Within LAK on r²SCAN geometries, an O atom (bonded to 1 In, 1 Ga and 2 Zn; 2.69 Å from the defect) at an O vacancy (charge +2; the missing O was bonded to 1 In, 1 Ga and 1 Zn; nearest metals Ga at 1.8 Å, Zn at 1.8 Å, In at 2.2 Å, Zn at 2.8 Å and Zn at 3.3 Å) in amorphous InGaZnO₄ with a low mass density of 5.53 g cm⁻³ (remark: such values missed their lab check; a learned potential made the glass) is found to have a quadrupole coupling C_Q of ¹⁷O of -2.98 MHz.